{"formula": "Ru2PtNi", "sg": "Cmmm, orthorhombic", "case": "+1.6% isotropic strain within the (100) plane", "xc": "DFT-LDA", "density of states within about 0.2 eV of the Fermi level [states/eV per atom]": 1.497, "mean Fermi velocity [10⁵ m/s]": 3.510, "energy relative to the unstrained cell [meV/atom]": 10.10, "mean in-plane stress, positive in tension [GPa]": 7.829}
{"formula": "Zn2CdHgS3Se", "sg": "Pm", "xc": "HSE06 hybrid DFT", "lattice constant a [Å]": 6.648, "lattice constant b [Å]": 4.012, "lattice constant c [Å]": 7.042, "density [g/cm³]": 5.473, "mean distance to the nearest neighbour [Å]": 2.423, "β of the conventional cell [°]": 90.28}